Computed values

At the HSE06 on r²SCAN geometries level, a Zn atom (bonded to 5 O; to 4 O without the defect; 3.84 Å from the defect) at interstitial H (charge -1; as a hydroxyl; nearest metals In at 2.5 Å, In at 2.6 Å, In at 2.7 Å, In at 2.7 Å and In at 3.0 Å) in amorphous In-Ga-Zn oxide (In:Ga:Zn = 10:1:1) (remark: such values missed their lab check; a learned potential made the glass; it may ionize in a larger cell; metals trap two of the electrons, and in HSE06 such forms are almost never as stable as charge +1; includes a lasting rearrangement of the glass) shows a zinc-67 quadrupolar coupling C_Q of -9.9 MHz.

According to r2SCAN, carbon replacing oxygen in hexagonal La₂O₃ (total magnetization (μB): 2 for q = 0, 1 for q = -1) (remark: the host also self-traps holes; such barriers missed their lab check, and real ones can be far lower) has an Eb (Marcus), hole capture, q = -1 of 0.93 eV.

According to HSE06, a near-interface oxygen interstitial in SiO₂/4H-SiC(112̄0) (on the amorphous SiO₂ side of interface 1 at 0.8 Å, 2 Si neighbours in the 0 state and 2 Si in the -2 state, Fermi level at the valence-band maximum of 4H-SiC, isolated O₂ molecules as reservoir) (remark: one site in one model; includes a wider rearrangement of the stack; the defect moves or rebonds away from this site; not converged with the cell's size; its depth differs with its charge; not checked against measurements) has a formation energy of the -2 charge state of 3.39 eV.

According to LDA on r²SCAN+rVV10 geometries, a free-standing (111) slab of polar orthorhombic (Pca21) ZrO₂ with 6 cation layers (P along c, +P face capped with 1 OH⁻ and −P face with 1 H⁺, 2 Al substituting Zr plus 1 O vacancy per 46 Å² cell, dopants in the top cation layer of the −P face) (remark: the same calculation in r2SCAN+rVV10 missed its lab check; includes a lasting rearrangement of the host) has an E_seg (referenced to the film center, negative if favorable) of -0.548 eV per Al.

According to HSE06, the complex formed by fluorine replacing oxygen and yttrium replacing zirconium in monoclinic ZrO₂ (lowest-energy configuration for each charge state) (remark: the supercell may bias an open shell's anisotropy; unreliable, as a carrier is only weakly bound; not checked against measurements) has a lowest principal value of the elastic dipole tensor for q = -1, EF = E_VBM (positive = expansive) of 7.3 eV, a median eigenvalue of Pij for q = -1 and EF = Ev (positive = lattice expansion) of 8.8 eV and a largest principal value of the elastic dipole tensor in charge state -1 with the Fermi level at the VBM (positive for lattice expansion) of 13.5 eV.

At the HSE06 level, the complex formed by cadmium replacing gallium and magnesium replacing gallium in zinc blende GaP (F4̄3m) (lowest-energy configuration for each charge state) (remark: a doubtful electronic state; not checked against measurements) shows a Fermi level above EV at which the stable charge state changes between 0 and -1, for a hydrostatic volume change of -1.5% of 0.025 eV, a Fermi level above EV at which the stable charge state changes between 0 and -1, for a hydrostatic volume change of +1.5% of 0.019 eV, a defect level (0/-1) above Ev with -2% biaxial strain in the (001) plane, in the energetically preferred orientation of 0.015 eV, a CTL (0/-1) from the valence band edge at -1% strain, [110] uniaxial loading, most favourable orientation of 0.014 eV and a CTL (0/-1) from the valence band edge at +1% strain, [110] uniaxial loading, most favourable orientation of 0.008 eV.

At the HSE06 level, tungsten replacing germanium in argutite (GeO₂) (total magnetization (μB): 1 for q = +1, 2 for q = 0) (remark: such values missed their lab check) shows a lattice relaxation energy in charge state +1, starting from the relaxed structure of charge state 0 of 0.85 eV, a Huang–Rhys factor on the q = +1 potential energy surface, starting from the q = 0 structure of 10, an effective phonon frequency ħΩ for charge state +1 in the +1/0 configuration coordinate diagram of 79 meV, a lattice relaxation energy in charge state 0, starting from the relaxed structure of charge state +1 of 0.83 eV, a Huang–Rhys factor on the q = 0 potential energy surface, starting from the q = +1 structure of 10 and an effective phonon frequency ħΩ for charge state 0 in the +1/0 configuration coordinate diagram of 77 meV.

At the DD-r²SCAN level, cobalt replacing boron in BN (F4̄3m) (total magnetization (μB): 2 for q = 0, 3 for q = -1) shows an acceptor level (0/1-) above Ev of 2.33 eV and an acceptor level (0/1-) below Ec of 4.34 eV.

According to r²SCAN+rVV10, perovskite-phase BaTiO₃ with Ce occupying 1 of the Ti sites in 8 formula units (space group R3m, zero stress) (remark: not checked against measurements) has an O contribution to the valence band maximum of 0.99 and a proportion of the conduction band edge derived from cerium states of 0.99.

According to r²SCAN with HSE06 band edges, Pt on Al's site in zinc-blende AlP (F-43m) (remark: a charge may not be stable) has a highest stable charge state of 2 e and a lowest stable charge state q of -2 e.

At the r²SCAN + T-matrix and Boltzmann transport level, arsenic replacing oxygen in wurtzite BeO (P6₃mc) (zero charge, 1 unpaired e⁻, directional avg.) (remark: this method missed its lab check; leaves out scattering by the defect's spin or reorientation) shows a lattice thermal conductivity at 300 K for a defect concentration of 1 × 10¹⁷ cm⁻³ of 352 W m⁻¹ K⁻¹, a 300 K lattice thermal conductivity at a defect density of 1E18 cm-3 of 342 W m⁻¹ K⁻¹, a 300 K lattice thermal conductivity at a defect density of 1E19 cm-3 of 274 W m⁻¹ K⁻¹, a lattice thermal conductivity at 300 K for a defect concentration of 1 × 10²⁰ cm⁻³ of 114 W m⁻¹ K⁻¹ and a phonon thermal conductivity at 300 K and a defect density of 1 × 10²¹ cm⁻³ of 27.2 W m⁻¹ K⁻¹.

According to rev-vdW-DF2 with spin-orbit coupling, monolayer ZrS2 on a polar monolayer of α-In2Se3-type In2Te3 (2×2 on √3×√3 cells, rotated by 30°, the polar layer strained to fit, as the polar layer's dipole switches from away from ZrS2 to toward it) (remark: not checked against measurements; rough, as the gap is nearly or fully closed) has a Δ[⟨φ⟩(ZrS₂ atoms) − ⟨φ⟩(polar-layer atoms)] of 0.279 V.

At the optB88-vdW on rev-vdW-DF2 geometries level, an ordered monolayer of the aminosilane C12H29NSi (O-H* + R-SiMe2(NMe2) → O-SiMe2R* + HNMe2, R = octyl) on hydroxylated α-Al₂O₃(11̄02) with 4.1 terminal and 4.1 bridging OH per nm² (surface density 2.05 molecules per nm², 1 in each cell) (remark: not checked against measurements) shows a reaction energy per molecule relative to the uncoated surface and gas-phase molecules (negative = favorable) of -1.82 eV.

At the LAK on r²SCAN geometries level, an O atom (neighbours Ga at 1.90 Å (which has 3 O), In at 2.21 Å (6 O), In at 2.23 Å (5 O), Zn at 2.35 Å (4 O); 2.82 Å from the defect) at an O vacancy holding one H (charge 0; as H on metal; the missing O was bonded to 2 In, 1 Ga and 1 Zn; nearest metals In at 1.9 Å, In at 2.5 Å, Zn at 2.6 Å, Ga at 2.9 Å and Zn at 3.4 Å) in low-density non-crystalline InGaZnO₄ (mass density 4.75 g/cm³) (remark: not checked against measurements; a learned potential made the glass; it may ionize in a larger cell; this form is never the stable one in HSE06) shows a ¹⁷O isotropic hyperfine coupling constant of -99.0 MHz, a principal ¹⁷O hyperfine coupling constant of smallest magnitude of -88.0 MHz, an intermediate-magnitude principal component of the oxygen-17 hyperfine interaction of -89.0 MHz and a largest-magnitude principal value of the ¹⁷O hyperfine tensor of -121 MHz.

According to PBE0-D3(BJ)/SMD//B3LYP-D4, the aqueous cleavage of the Ge-O bond of Ge(OH)3-OSiH3 (a cluster model of SiGe's oxide) by oxalic acid (1 M etchant, 3 more waters treated explicitly, associative channel) (remark: this method missed its lab check; the change with temperature is unreliable) has a per-bond log10 TST rate (rate in s⁻¹) for 1 M etchant at T = 80 °C of 3.3.

According to r²SCAN+rVV10, the reaction N-SiH2(NHtBu)* + NH2 → N-SiH(NH2)(NHtBu)* + H (ligand's substitution by a radical; following N-H* + SiH2(NHtBu)2 → N-SiH2(NHtBu)* + tBuNH2; the grafted Si is bonded to one NH of the surface) on β-Si₃N₄(0001) terminated with 6.0 NH₂ and 6.0 NH groups per nm² (surface supercell of 1.50 nm²) has a formed Si-N bond length in the final state (FS) of 1.74 Å.